First-principles data

beta-MoSi₂
functional: PET-MAD-S 1.6 (machine-learned potential)
ΔH_f: -0.43 eV atom⁻¹
lab value: MoSi2 (I4/mmm): formation enthalpy -130 kJ/mol, or -0.449 eV/atom

Ba2Zr2Ni3O8 (I4/mmm)
functional: DFT-PBEsol
ΔH_f: -1.92 eV atom⁻¹

ordered WTe₁.₇₅S₀.₂₅ (Cm, no. 8)
functional: rev-vdW-DF2
ΔH_f: -0.15 eV atom⁻¹

Cr₃CoPdNi (P4mm, no. 99)
functional: DFT-PBE
remark: doubtful
ΔH_f: 0.23 eV atom⁻¹

MgAl2SnO6 (R32)
functional: MACE-MPA-0+D3(BJ) (machine-learned potential)
ΔH_f: -2.63 eV atom⁻¹

HfPdTe₂S₂ (P2/m, no. 10)
functional: PET-OMat-S (machine-learned potential)
ΔH_f: -0.60 eV atom⁻¹

ordered InSe₀.₇₅S₀.₂₅ (P3m1, no. 156)
functional: MACE-MPA-0+D3(BJ) (machine-learned potential)
ΔH_f: -0.53 eV atom⁻¹

AsNbO₄ (P-1, no. 2)
functional: MACE-MPA-0+D3(BJ) (machine-learned potential)
ΔH_f: -2.14 eV atom⁻¹